Simulation summary

## Mg2CdZnO4 (R3m, no. 160)
GGA-PBE results
C13: 86.30 GPa
C33: 283.0 GPa
C44: 61.84 GPa

## FeNiSe2 (P-3m1, no. 164)
GGA-PBE results
C13: 85.67 GPa
C33: 198.8 GPa
C44: 26.71 GPa
ν (Hill average): 0.364
aggregate compressional wave velocity V_P: 4.838 km/s
transverse elastic wave velocity in the polycrystal: 2.237 km/s